Simulation summary

## RuPd8 (I4/mmm)
vdW-DF2 results
remark: doubtful: the cells may be in different spin or electronic states, so their differences needn't come from the stated change
mean atomic volume: 17 Å3/atom

## BaCaF₄O₃W (Cc)
PET-OMAD-S (machine-learned potential) results
mean atomic volume: 15 Å3/atom

## Ca3Zn9InGa2 (Fmm2)
DFT (r2SCAN) results
mean atomic volume: 19 Å3/atom

## As₄In₄Mg₃Se₄Zn (R3m)
SOGGA results
mean atomic volume: 27 Å3/atom

## SrAuIn (Pnma)
DFT (r2SCAN) results
mean atomic volume: 26 Å3/atom

## Au₃GeSc₄ (R-3m)
PET-MAD-S 1.6 (machine-learned potential) results
mean atomic volume: 19 Å3/atom

## Al₄AsGaP₂Sb₂ (C2)
MACE-MPA-0 (machine-learned potential) results
mean atomic volume: 24 Å3/atom

## As₄CdLa₂ (P-4m2)
PET-MAD-S 1.6 (machine-learned potential) results
mean atomic volume: 25 Å3/atom

## CdHgTe2 (P21/c)
PET-OMat-S+D3(BJ) (machine-learned potential) results
mean atomic volume: 32 Å3/atom

## HgTe₂Zn (Pna2₁)
DFT-PBEsol results
mean atomic volume: 31 Å3/atom

## AsCdK (P4/nmm)
DFT-PBEsol results
mean atomic volume: 27 Å3/atom

## Ti6MoCu (I4/mmm)
MACE-MPA-0 (machine-learned potential) results
mean atomic volume: 16 Å3/atom

## Co₃Fe₅Pd₂ (P4/mmm)
DFT (r2SCAN) results
mean atomic volume: 12 Å3/atom

## MgPPd₃ (P2₁/m)
r2SCAN+rVV10 results
mean atomic volume: 15 Å3/atom

## KVN2 (I41/amd)
DFT-PBEsol results
mean atomic volume: 17 Å3/atom

## Hf4GaSi (I422)
OFR2 results
mean atomic volume: 19 Å3/atom

## Ni₃P₄PdTi₃ (Pm)
SevenNet-l3i5 (machine-learned potential) results
mean atomic volume: 14 Å3/atom

## Ga₃Ge₂RuY₃ (P-62m)
DFT-PBEsol results
mean atomic volume: 19 Å3/atom

## MnCo2As2 (P-3m1)
SevenNet-l3i5 (machine-learned potential) results
mean atomic volume: 14 Å3/atom

## BiPdTe (P2₁3)
optB88-vdW results
mean atomic volume: 27 Å3/atom

## Ta7Fe6 (R-3m)
DFT (r2SCAN) results
remark: doubtful
mean atomic volume: 15 Å3/atom

## Al₂FePd (P4/mmm)
SevenNet-l3i5 (machine-learned potential) results
mean atomic volume: 13 Å3/atom

## CuAg3Cd2Ge2Te8 (C2)
DFT (r2SCAN) results
mean atomic volume: 31 Å3/atom

## AlGa₃Se₈Zn₂ (R-3m)
hybrid DFT (HSE06) results
mean atomic volume: 22 Å3/atom